Crystal; Space group; System; Functional; Remark; Ionization potential [eV]; experiment
GaAl2P2As(010) surface; Imm2, orthorhombic; t_film = 5.9 Å; PBEsol; -; 5.42; -
WSeTe; P6_3mc, hexagonal; isolated sheet, 1-layer; r2SCAN+rVV10; doubtful; 4.73; -
Ga3InN4; Cm; (010) surface, 6.6 Å film; HSE06@PBE; -; 6.39; -
ordered ZnSe0.5Te0.5(11-20) surface; P3m1, trigonal; t_film = 6.2 Å; HSE06@PBE; -; 6.15; -
NaLuO2(001) surface; I4_1/amd, tetragonal; t_film = 5.0 Å; PW91; -; 4.55; -
InGaAlN3(010) surface; Cm, monoclinic; t_film = 6.5 Å; HSE06@PBE; -; 6.33; -
YScAlN3(11-20) surface; P3m1, trigonal; t_film = 8.0 Å; LDA; -; 3.47; -
GaGeTe; -; V(Te)[0] in a sheet, supercell of 24 atoms; PBE; doubtful; 4.58; -
keatite (SiO2); -; (001) facet, t_film = 9.1 Å; MS2; -; 8.06; SiO2 (amorphous): ionisation energy 9.4 eV
NaCl-type BaO(001) surface; -; t_film = 13.7 Å; WC; -; 2.47; BaO (Fm-3m): ionisation energy 5 eV (photoemission threshold)
Sn4GeSeTe4(11-20) surface; R3m, rhombohedral; t_film = 4.3 Å; AM05; -; 4.45; -
ordered ZnS0.8Se0.2(11-20) surface; R3m, rhombohedral; t_film = 7.7 Å; PBEsol; -; 6.02; -
MoSeS; C2/m, monoclinic; isolated sheet, 1-layer; PBE+D3(BJ); -; 5.54; -
ordered BiBr0.5I2.5; Cm, monoclinic; isolated sheet, 2 ML; PBE+D3(BJ); doubtful; 6.48; -
Cd2PI(11-20) surface; R3m, rhombohedral; t_film = 4.3 Å; PBE; -; 5.65; -
ScAl2P3(11-20) surface; P-6m2, hexagonal; t_film = 3.6 Å; PBE; -; 5.15; -
CdAs; Pbca; (001) surface, 12.3 Å film; LDA; -; 4.68; -
Na2SeO4(010) surface; Fddd, orthorhombic; t_film = 12.9 Å; vdW-DF-cx; -; 6.81; -
tetragonal HfO2(100) surface; -; t_film = 21.6 Å; PBE; -; 5.78; -
roquesite (CuInS2); -; (110) facet, t_film = 9.7 Å; r2SCAN; -; 5.21; CuInS2 (I-42d): ionisation energy 5.05 eV
Ga2NAs(11-20) surface; P3m1, trigonal; t_film = 7.1 Å; PBEsol; -; 4.98; -
Au2O3(010) surface; Fdd2, orthorhombic; t_film = 9.6 Å; PBE; -; 6.59; -
cotunnite-type CaH2; Pnma; (010) surface, 3.6 Å film; r2SCAN; -; 5.74; -
SnSSe; P2_1/m, monoclinic; isolated sheet, 1-layer; HSE06; -; 6.62; -
ordered Ge0.4Si0.6(110) surface; C2/m, monoclinic; 7.7 Å slab, dangling bonds saturated with H; PBE; -; 4.82; -
K3P(0001) surface; P6_3/mmc, hexagonal; t_film = 19.4 Å; PBEsol; -; 2.05; -
GeSe2(100) surface; Fdd2, orthorhombic; t_film = 12.7 Å; HSE06@PBE; -; 5.91; -
ordered Sc0.5Al0.5N; -; (110)-oriented film, approximately 8 Å thick, {100} in cubic notation, with lutetium replacing the outermost scandium; HSEsol; -; 3.09; -
t-ZrO2(100) surface; -; t_film = 5.4 Å; PBE; -; 4.69; -
MoSeTe; P-3m1, trigonal; isolated sheet, 2 ML; LDA; -; 5.71; -
ilmenite-type LiTaO3(0001) surface; -; t_film = 4.8 Å; PBE; -; 6.62; -
ordered Cd0.5Zn0.5Te; -; (110)-oriented film, ~9 Å thick, outermost Te replaced by S; HSE06@PBE; -; 5.97; -